Calculated properties

film of α-Co₂Si (101) on cubic boron arsenide (110)
functional: r²SCAN+rVV10
shortest distance across: 1.82 Å
interface dipole: 0.03 eV

film of D03 triiron silicide (110) on cubic aluminum antimonide (110)
functional: r²SCAN+rVV10
shortest distance across: 2.42 Å
interface dipole: 0.45 eV

film of cubic Laves phase ZrW₂ (111) on orthorhombic palladium tetrafluoride (100)
functional: r²SCAN+rVV10
shortest distance across: 1.89 Å

film of cubic niobium nitride (100) on B1 lithium fluoride (100)
functional: r²SCAN+rVV10
shortest distance across: 2.29 Å
interface dipole: 0.67 eV

film of orthorhombic perovskite SRO (100) on cubic copper tantalum sulfide (110)
functional: r²SCAN+rVV10
shortest distance across: 1.87 Å
interface dipole: -1.13 eV

film of hexagonal tantalum disilicide (0001) on rhombohedral barium hexafluorotitanate (112̄0)
functional: r²SCAN+rVV10
shortest distance across: 2.10 Å
interface dipole: -0.27 eV

R-3m KErTe2(10-14) on I-42d SiO2(101)
functional: r²SCAN+rVV10
shortest distance across: 2.24 Å

film of trigonal dititanium oxide (0001) on cubic zirconia (110)
functional: r²SCAN+rVV10
shortest distance across: 2.03 Å
interface dipole: 2.64 eV

film of tetragonal iron palladium (100) on α-SrTa₂O₆ (100)
functional: r²SCAN+rVV10
shortest distance across: 2.05 Å
interface dipole: 0.75 eV

film of cubic LuRh₂ (111) on titanium dioxide (101) (P4₂/mnm)
functional: r²SCAN+rVV10
shortest distance across: 2.14 Å
interface dipole: -0.74 eV

film of L12 TmIn₃ (100) on monoclinic tantalum oxynitride (111̄)
functional: r²SCAN+rVV10
shortest distance across: 2.06 Å
interface dipole: -0.91 eV

P63/mmc NiAs(10-10) on Fddd RuGa2(111)
functional: r²SCAN+rVV10
shortest distance across: 2.37 Å
interface dipole: 0.41 eV

film of L12 ScRh₃ (110) on orthorhombic ScAlN₂ (110) [wurtzite (10-10)]
functional: r²SCAN+rVV10
shortest distance across: 2.01 Å
interface dipole: 1.26 eV

film of face-centered cubic palladium (111) on tetragonal magnesium fluoride (101)
functional: r²SCAN+rVV10
shortest distance across: 2.36 Å
interface dipole: 0.28 eV

Pm-3m TiTc(110) on P4/nmm CaHI(001)
functional: r²SCAN+rVV10
shortest distance across: 2.75 Å
interface dipole: 1.21 eV

film of orthorhombic titanium monosilicide (001) on orthorhombic barium carbonate (001)
functional: r²SCAN+rVV10
shortest distance across: 2.03 Å
interface dipole: 3.19 eV

film of orthorhombic ruthenium diboride (001) on cubic cadmium selenide (110)
functional: r²SCAN+rVV10
shortest distance across: 2.40 Å
interface dipole: -1.21 eV

Fm-3m TaC(100) on F-43m AlAs(110)
functional: r²SCAN+rVV10
shortest distance across: 2.22 Å
interface dipole: -1.09 eV

film of tetragonal Mn₂Au (001) on rhombohedral silver indium oxide (011̄2)
functional: r²SCAN+rVV10
shortest distance across: 1.93 Å
interface dipole: -0.68 eV

film of hexagonal chromium aluminum carbide (0001) on trigonal samarium oxysulfide (0001)
functional: r²SCAN+rVV10
shortest distance across: 1.98 Å
interface dipole: 1.86 eV

film of hexagonal tantalum diboride (101̄1) on hexagonal SrAgP (101̄2)
functional: r²SCAN+rVV10
shortest distance across: 2.03 Å
interface dipole: 1.40 eV

film of hexagonal titanium diboride (0001) on tetragonal zinc silicon arsenide (110)
functional: r²SCAN+rVV10
shortest distance across: 2.43 Å
interface dipole: 0.38 eV

film of cubic FeNi₃ (110) on rhombohedral CaMgC₂O₆ (101̄1)
functional: r²SCAN+rVV10
shortest distance across: 2.03 Å
interface dipole: 1.67 eV

film of orthorhombic titanium digermanide (111) on orthorhombic scandium(III) telluride (001)
functional: r²SCAN+rVV10
shortest distance across: 2.66 Å
interface dipole: -0.15 eV

film of cubic TiW (110) [bcc (110)] on rhombohedral lanthanum aluminate (101̄4)
functional: r²SCAN+rVV10
shortest distance across: 2.01 Å
interface dipole: 1.47 eV

film of cubic vanadium nitride (100) on tetragonal tin monoxide (001)
functional: r²SCAN+rVV10
shortest distance across: 3.30 Å
interface dipole: -0.15 eV

film of NaCl-type thorium monoselenide (100) on orthorhombic potassium aurate (010)
functional: r²SCAN+rVV10
shortest distance across: 3.20 Å
interface dipole: 0.48 eV

film of D019 trititanium aluminide (0001) on hexagonal gallium nitride (112̄0)
functional: r²SCAN+rVV10
shortest distance across: 2.15 Å
interface dipole: 0.20 eV

P42/mnm MoO2(100) on P63mc AlN(11-20)
functional: r²SCAN+rVV10
shortest distance across: 1.75 Å
interface dipole: 1.70 eV

Fm-3m Ir(111) on P-421m BaS3(100)
functional: r²SCAN+rVV10
shortest distance across: 2.25 Å
interface dipole: 1.01 eV

film of cubic ruthenium aluminide (110) on trigonal silica (011̄1)
functional: r²SCAN+rVV10
shortest distance across: 1.86 Å

film of tantalum nitride (101̄0) (P6̄m2) on rhombohedral sodium bifluoride (011̄2)
functional: r²SCAN+rVV10
shortest distance across: 2.30 Å
interface dipole: 1.14 eV